| crystal | system | functional | remark | result |
|---|---|---|---|---|
| clean Mo(110) surface | one impact of a neutral 25 eV H atom, arriving at 90° to the surface plane, directed at a point 0.1 Å from the highest molybdenum atom, line of approach 0.10 Å from top Mo and 1.47 Å from Mo 2.1 Å down from the top, target at 0 K, as the force on the impinging particle reaches its maximum | PBEsol on r²SCAN geometries | not checked against measurements; one trajectory, not a mean; leaves out the loss to the electrons, which may be larger | P.E. w.r.t. the resting slab and a non-interacting projectile 24.54 eV |
| gas-phase dissociation PhSH → Ph + SH | parent molecule: benzenethiol | PBE0-D3(BJ)//ωB97X-D3(BJ) | not checked against measurements | bond strength (BDE, 0 K) 3.69 eV |
| CH2NC(CH3)NC adsorbed on the Co(0001) surface | - | rev-vdW-DF2 | - | net Bader charge of the adsorbate -0.97 e; ΔWF on adsorption, 0.85 nm² per adsorbate -0.94 eV; highest harmonic vibrational frequency of the adsorbate 3064 cm⁻¹ |
| monoclinic P21/c Hf0.5Zr0.5O2 with 6.25% cation-site Ga doping and 1.56% of O sites vacant for charge compensation | epitaxially strained to the (001) plane of the polar phase at +3% biaxial strain, in its own lowest-energy orientation, single Hf15Zr15Ga2O63 SQS | r²SCAN+rVV10 | - | cell volume normalised by the number of cation sites 35.09 Å³; average biaxial film stress σf (compressive negative) 4.0 GPa |
| Cu substituting for Si at the Σ5 (310)[001] symmetric tilt grain boundary in diamond-cubic Si | charge 0, GB area of 0.94 nm² per solute atom | DFT-PBEsol | not checked against measurements | minimum segregation energy over all sites, relative to a substitutional site in bulk Si (negative if bound) -0.60 eV |
| TiN(001)/P4mm-PbTiO3(001)/TiN(001) capacitor under short-circuit boundary conditions | 17 cation planes thick, ending in TiO2, rock-salt TiN strained to fit the film, abrupt single-domain model | RPBE on r²SCAN+rVV10 geometries | the same calculation in HSE06 missed its lab check; the electrode is strained by up to 8.1%; sensitive to the k-mesh; carriers spilled into the film in r2SCAN+rVV10, so barriers and fields reflect a pinned band edge, not the interface | electron SBH at the interface on the tail side of the polarization vector -0.02 eV; conduction-band offset from the electrode Fermi level (P toward the interface) -0.44 eV; hole barrier height for polarization directed away from the interface 1.70 eV; p-type Schottky barrier with polarisation pointing towards the interface 2.12 eV |
| monoclinic HfO2(010) slab contacted on both sides by TiN(001) | Hf atom (bonded to 5 O at 1.97 to 2.28 Å and 1 N at 2.28 Å; 2.3 Å into the monoclinic HfO2(010) from the electrode's outer plane) in a stack | LAK ΔSCF on r²SCAN geometries | atoms' shifts narrowly missed their lab check; one small model of the interface; the stack has a lower, rebuilt form; a final state screened by an electron from the metal, up to 1 eV under the poorly screened one; the oxide's binding energies are probably too high | Hf 4f XPS binding energy difference (solid vs. Fermi level minus gas-phase HfF4 vs. vacuum level) -8.60 eV |
| the gas-phase reaction CH3CHCHC(CH3)O → CH3CHCHCO + CH3 | - | r²SCAN-D4//PBE0-D3(BJ) | - | ΔHr(T = 298 K) 313.0 kJ/mol |
| phosphosilicate glass (PSG) with P:Si = 1:8 (Si32P4O74 model) | reaction Si-O + H2 → Si-H + H-O of one molecule with one Si-O bond, pre-reaction complex at a representative 1.62 Å Si–O bond, attacked Si coordinated by 4 O, leaving O by 2 Si at 148° to that bond | r²SCAN+rVV10 | the glass is a bond-switching model | partial charge of the attacked silicon from Bader analysis 3.28 e; leaving O Bader charge -1.65 e; partial charge (Bader) on the attacking H of the molecule -0.02 e; QTAIM charge of the transferred H atom 0.02 e |
| Hf–O bond cleavage in Hf(OH)3-OHf(OH)3 (HfO2 cluster model) by HO2⁻ in aqueous solution with the anion's O–O bond left intact | microsolvated by 3 extra waters, 1 mol/L etchant, metal binds the entering ligand first | ωB97M-V/C-PCM//B3LYP-D4 | this method missed its lab check; the change with temperature is unreliable; the metal has fewer neighbors than in many solids, so may react far more easily than its film; the metal may hold too few waters; ωB97M-V's barriers on metals are below measured ones; forms with a further bridge, which can be much lower, were left out | decadic logarithm of the Eyring–Polanyi rate per bond in s⁻¹ at 80 °C with etchant at 1 mol dm⁻³ 2.8 |
| a parallel bilayer of MoSe2 sliding from AbA BcB to AbA CaC stacking | under a vertical pressure of 8 GPa, sites lettered from the bottom, anions in capitals | r²SCAN+rVV10 | this method missed its lab check | FK-model width of a shear domain boundary 2.02 nm |
| 4H-silicon carbide | C on the Si site complexed with a N-for-C substitution, 4H polytype, charge +1, Cs symmetry, atom: the defect's N, with 3 Si as neighbours | DFT (r2SCAN) | - | Einstein frequency along the stiffest axis (all other atoms fixed) 752 cm⁻¹; Einstein wavenumber along the intermediate principal axis (all other atoms fixed) 739 cm⁻¹; Einstein wavenumber along the softest principal axis (all other atoms fixed) 451 cm⁻¹ |
| 2H-WS2 (P63/mmc) with Nb on 12.5% of the W sites (2.3×10²¹ cm⁻³) | bulk layered crystal, periodic array of neutral dopants, at the undoped r2SCAN+rVV10 lattice, no spin-orbit coupling | HSE06 on r²SCAN+rVV10 geometries | this method missed its lab check | computed ΔEg on doping (host-like band edges) -0.209 eV |
| single gas-phase pair of neutral O and Ti atoms | lowest-energy state found, with respect to the isolated atoms | scalar-relativistic Hartree-Fock | not checked against measurements | energy relative to the separated atoms at R = 0.9 Å 38.65 eV; energy relative to the separated atoms at R = 1 Å 21.61 eV; energy relative to the separated atoms at R = 1.1 Å 11.46 eV; energy relative to the separated atoms at R = 1.2 Å 5.121 eV; energy relative to the separated atoms at R = 1.3 Å 1.166 eV; energy relative to the separated atoms at R = 1.4 Å -1.140 eV |
| single gas-phase pair of neutral Sb and I atoms | lowest state identified, spin-unrestricted SCF | scalar-relativistic r²SCAN | - | 2M_S at R = 0.9 Å 2; 2M_S at R = 1 Å 2; 2M_S at R = 1.1 Å 2; 2M_S at R = 1.2 Å 2; 2M_S at R = 1.3 Å 2; 2M_S at R = 1.4 Å 2 |
| boron-doped GaN, hexagonal BN-like polymorph with planarity enforced, 12.5% cation-site doping | 0 GPa, Ga42B6N48 quasirandom supercell, single configuration | DFT (LDA) | not checked against measurements | unit-cell edge length a 3.144 Å; lattice parameter c 5.004 Å |
| otherwise H-passivated Si(001)-2×1 surface | reaction Si3H8(g) → Si2H5* + SiH3* (dissociative adsorption; Si2H5 goes to the Ge atom and SiH3 to the Si atom) at the two atoms of one dimer (bare Si and bare Ge), in-plane supercell area 2.36 nm² | r²SCAN+rVV10 | - | formed Si-Ge bond length in the final state (FS) 2.39 Å; Si-Si bond length of the newly formed bond in the product 2.34 Å |
| gas-phase reaction WEt6 → WEt5 + Et | - | a collision-limit estimate on ωB97M-V//PBE0-D3(BJ) | not checked against measurements | upper-bound log10 k(p→∞) at 200 °C, with k in s⁻¹ 8.0; upper-bound log10 k(p→∞) at 300 °C, with k in s⁻¹ 10.3; upper-bound log10 k(p→∞) at 400 °C, with k in s⁻¹ 12.0 |
| m-phase Hf0.5Zr0.5O2 (P21/c) with a cerium content of 9.38% of all cations | 0 GPa, Zr15Hf14Ce3O64 quasirandom supercell, single configuration | hybrid DFT (HSE06) | not checked against measurements | one third of the trace of the optical dielectric tensor 4.48 |
| charge-compensated Ga-doped tetragonal Hf0.5Zr0.5O2 (P42/nmc) with Ga on 12.5% of cation sites and vacancies on 3.12% of O sites | epitaxially strained to the (111) plane of the polar phase at 0% biaxial strain, in its own lowest-energy orientation, single Hf14Zr14Ga4O62 SQS | r²SCAN+rVV10 | not checked against measurements; the tetragonal cell is distorted, and is tetragonal only on average | pseudocubic lattice parameter, shortest axis 5.040 Å; bpc (apc ≤ bpc ≤ cpc) 5.070 Å; longest pseudocubic lattice constant 5.182 Å |
| α-PbO2-type TiO2 with 1 Al for Ti and 1 Sb for Ti in 8 formula units | lowest arrangement found, stress-free, space group C2 | r²SCAN+rVV10 | not checked against measurements; the α-PbO2-type cell's phonons weren't tested | min. lattice const. 4.516 Å; second-longest lattice constant 4.899 Å; max(a, b, c) 5.489 Å; cell volume per formula unit 30.36 Å³; largest atomic shift from an ideal position 0.09 Å |
| amorphous InGaZnO4 | O atom (bonded to 3 In and 1 Ga at 1.83 to 2.27 Å), defect-free, quenched sample 5 | LAK on r²SCAN geometries | such values missed their lab check; a learned potential made the glass | ¹⁷O quadrupole coupling constant (C_Q) -2.06 MHz |
| GaSb (gallium antimonide) | diffusion of interstitial O, path: the lowest for long-range travel, charge 0 | DFT (r2SCAN) | not checked against measurements | Em(ΔV/V0 = -1.5%, hydrostatic strain) 1.293 eV; Em(ΔV/V0 = +1.5%, hydrostatic strain) 1.292 eV; lowest migration barrier over all orientations under -2% biaxial strain in the (001) plane 1.236 eV; lowest migration barrier over all orientations under +2% biaxial strain in the (001) plane 1.254 eV; activation energy for migration in the most favorable orientation, uniaxially stressed along [110] to -1% strain 1.291 eV; activation energy for migration in the most favorable orientation, uniaxially stressed along [110] to +1% strain 1.310 eV |
| TiO2:Al (rutile, 2 Al_Ti + 1 V_O in 8 f.u.) | lowest-energy configuration found, (110) film under -2% biaxial strain, space group Cm | r²SCAN+rVV10 | not checked against measurements | effective number of neighbours coordinating titanium 5.3; largest titanium shift from the ideal position 0.47 Å; largest oxygen shift from the ideal position 0.27 Å |